Computed values

| Compound | Space group | Theory | Remark | Formation energy per atom [eV/atom] |
|---|---|---|---|---|
| SnWTe4 | #74 | LAK | doubtful: it includes the strain energy of another functional's geometry | 0.09 |